4H-SiC in P63mc, Ti on Si's site next to a vacancy of C, 4H polytype, charge -1, spin 1/2, on the hexagonal site of C and the quasi-cubic site of Si, about Cs symmetry, nucleus: C with 4 Si at 1.88 to 1.90 Å, 6.33 Å from the atom with the most spin, mean of 2 alike; hybrid DFT (HSE06); ¹³C Fermi contact term a 6.47 MHz; dipolar ¹³C hyperfine coupling constant T (A∥ = a_iso + 2T) 0.85 MHz; net spin within the atom's Voronoi cell 0.009 electrons; spin-up minus spin-down s occupation in the atom's PAW sphere 0.001 electrons; p-projected spin magnetization within the atom's PAW sphere 0.004 electrons